First-principles data

Within r2SCAN on r2SCAN+rVV10 geometries, a (100) 180° domain wall decorated with an oxygen vacancy in tetragonal PbTiO3 (a and b constrained to SrTiO3 substrate values, total defect charge q = +2, defect at x, y, z = (0.5, 0.5, 0) in the non-polar parent phase cell, one per 65 Å² of wall area, no bowing or kinks during wall motion) (remark: not checked against measurements) is found to have a barrier for the same area of wall without the defect of 0.331 eV.

HCl precursor or reactant on an unpassivated monoclinic ZrO2(-111) surface (coverage 0.75 per nm², reacted: split into Cl (on Zr) and H (on O), 1 Cl-H bond opened) was studied in r2SCAN+rVV10, where its nonlocal dispersion term of the adsorption energy equals -0.22 eV.

an O2_i molecule in a-In-Ga-Zn-O at an In:Ga:Zn atomic ratio of 3:1:1 (located by a void, where at net charge 0 it sits as triplet molecular O2, one end forming a 2.59 Å In–O bond and the other O free of metal bonds, electron chemical potential at the CBM, referred to gaseous O2) was studied in HSE06 (relaxed in HSE06) (remark: a learned potential made the glass; not checked against measurements, and a related check on crystals missed; without dispersion; one site in one model), where its formation energy (charge 0) equals 1.23 eV.

Within ωB97M(2)//PBE0-D3(BJ), the gas-phase reaction Rh(MeCp)(CO)2 + NH3 → Rh(NH2)(CO)2 + MeCpH (remark: not checked against measurements; the saddle lies below the separated products; the barrier from the reactants' complex may be much higher) is found to have an activation enthalpy at 298 K (one step, from separated reactants) of 138.4 kJ/mol.

Tin hopping between interstitial positions in cuprite Cu2O (path: the lowest for long-range travel, charge +2) was studied in PBEsol (remark: a rival form or path lies close; not checked against measurements), where its lowest principal value of the saddle's elastic dipole less the ground state's orientation average (positive if it expands the crystal) equals -10.5 eV, its middle principal value of the saddle's elastic dipole less the ground state's orientation average (positive if it expands the crystal) equals -9.7 eV and its highest principal value of the saddle's elastic dipole less the ground state's orientation average (positive if it expands the crystal) equals -2.5 eV.

A Zn atom (bonded to 5 O; 3.88 Å from the defect) at interstitial H (charge -1; as H on metal; nearest metals Ga at 1.5 Å, Zn at 2.5 Å, In at 2.6 Å, Zn at 2.9 Å and In at 3.3 Å) in a-InGaZnO4 (cooling rate 270 K/ps) was studied in r²SCAN (remark: such values missed their lab check; a learned potential made the glass; usually not the lowest form at this charge), where its quadrupole coupling C_Q of ⁶⁷Zn equals 28.8 MHz and its field-gradient asymmetry η equals 0.34.

An oxygen dopant on a nitrogen site neighboring an aluminum vacancy (ON–VAl) in AlN (charge -1, spin 1/2, about C1 symmetry, nucleus: Al with 4 N at 1.86 to 1.89 Å, 1.86 Å from the atom with the most spin) was studied in PBEsol on HSE06 geometries (remark: the isotropic part lacks core polarization), where its isotropic ²⁷Al hyperfine coupling a equals -21.9 MHz and its axial ²⁷Al hyperfine coupling b (A∥ = a + 2b) equals 1.12 MHz.

Within HSE06 on r2SCAN geometries, an O atom (bonded to 3 In and 1 Ga; 2.52 Å from the defect) at an O vacancy holding two H (charge 0; as two H on metals; the missing O was bonded to 1 In and 2 Ga; nearest metals Ga at 1.9 Å, Ga at 2.0 Å, In at 2.2 Å, In at 3.5 Å and Ga at 3.7 Å) in amorphous In-Ga oxide (In:Ga = 1:1) (remark: such values missed their lab check; a learned potential made the glass) is found to have a quadrupole coupling C_Q of ¹⁷O of 3.11 MHz.